Simulation summary

With PBEsol, we obtain for the band of the bend of OH bonded to Si (mixed with the Si-O stretch of OH bonded to Si; motion of the slab's own bonds; the lower in wavenumber of 2 such; one mode per cell) at the reacting site after the step Y-O-H* + HfCl4 → Y-O-HfCl3* + HCl (earlier: YCp3 binds at O-H and loses Cp as CpH, then H2O replaces the grafted group's Cp with OH, releasing CpH (twice)) on α-cristobalite SiO₂(101) slab bearing 4.9 single silanols (≡Si-OH) per square nanometer of surface (slab model with a cell area of 1.6 nm²) (remark: such values missed their lab check in r2SCAN+rVV10; another conformer than in r2SCAN+rVV10; one OH had gained or lost an atom beforehand, which the equation doesn't show; the product may have lower forms; less sure, as it couples to atoms that were held) a harmonic frequency of 843 cm-1. With PBEsol, we obtain for the band of the Si-N stretch of NH bonded to Hf and Si (one mode per cell) at the reacting site after the step N-H* + Hf(NMe2)4 → N-Hf(NMe2)3* + HNMe2 on NH₂/NH-terminated amorphous Si₃N₄ (4.3 NH₂/nm², 4.3 NH/nm²) (slab model with a cell area of 1.2 nm²) (remark: such values missed their lab check in r2SCAN+rVV10; one small patch, and a learned potential made the glass; the product may have lower forms) a harmonic frequency of 877 cm-1. Calculations on a gain peak (mostly the antisymmetric N-C stretch of CH2 bonded to C and N; the higher in wavenumber of 2 such) in the infrared difference spectrum (after less before, reacting groups only, field normal to the surface, 20 cm-1 line width) of the step Si-H* + Hf(NEt2)4 → Si-Hf(NEt2)3* + HNEt2 on Si(100)-(2×1) with the dangling bond of each dimer atom saturated by H (slab model with a cell area of 1.2 nm²) with r2SCAN+rVV10 (remark: the product may have lower forms) yield a harmonic frequency of 1223 cm-1.